Computed values

Q: What does r2SCAN meta-GGA give for orthorhombic ZnTi2N (0 0 1) in Cmcm, no. 63 (6.2 Å film)?
A: The density of states within about 0.2 eV of the Fermi energy is 0.675 states/eV per atom.

Task: estimate the MACE-MPA-0 (machine-learned potential) result for tetragonal Mo4WTi5Ta2 in I4/mmm, no. 139.
Answer: Hill-averaged shear modulus G_H 30.40 GPa, E_Hill 85.44 GPa, max. Γ phonon freq. (computed cell) 230.6 cm⁻¹, ν_VRH 0.405, longitudinal acoustic velocity (polycrystalline average) 4.415 km s⁻¹ and shear sound speed (polycrystalline) 1.762 km s⁻¹

Q: What does DFT (PBEsol) give for a neutral Mg-on-Pt antisite (12-fold site) in MgPt5Sn in P4/mmm (28-atom cell)?
A: The density of states within about 0.4 eV of the Fermi energy is 0.485 states/eV per atom.

Task: estimate the rVV10 result for a substitutional P impurity at the S site (P_S) (site 3 of 4) in hexagonal niobium disulfide (NbS2) in P-6m2, no. 187 (1 in 24).
Answer: density of states within about 0.4 eV of the Fermi energy 0.729 states/eV per atom

Q: What does HSE06 hybrid DFT give for a substitutional F impurity at the O site (F_O) in rhombohedral iron(III) oxide (Fe2O3) in R-3c, no. 167 (16.7% F)?
A: The maximum local spin moment is 4.089 μB.

Task: estimate the HSE06 hybrid DFT result for a substitutional Ru impurity at the Ir site (Ru_Ir) in cubic NiIrV6 in Pm-3, no. 200 (1 in 4).
Answer: substitution energy E_sub 0.87 eV

Q: What does r2SCAN+D3(BJ) give for rhombohedral Ta2CSb2 in R-3m, no. 166?
A: The cell volume per atom is 19.4 Å3/atom.

Task: estimate the HSE12 result for the (010) surface of Zn3In in Cmcm (12.6 Å film).
Answer: workfunction 4.15 eV

Task: estimate the SOGGA result for alpha-tungsten diphosphide (0 1 0) (6.3 Å film) (remark: doubtful: it includes the strain energy of another functional's geometry).
Answer: E_surf 2.21 J m⁻²

Q: What does r2SCAN+D3(BJ) give for the (110) surface of Ca2ZnGa6 in C2/m (20.1 Å film)?
A: The calculated energy gap is 0.00 eV.

Q: What does r2SCAN meta-GGA give for a substitutional Ag impurity at the Pd site (Ag_Pd) in tetragonal palladium tetrafluoride (PdF4) in I41md, no. 109 (1 in 8)?
A: The calculated widest gap in the density of states around E_F is 0.361 eV and the calculated energy gap between occupied and unoccupied states is 0.361 eV.

Task: estimate the HSE06 hybrid DFT result for As substituting for Nb in NbO in Pm-3m (1 in 12).
Answer: substitution energy E_sub 2.86 eV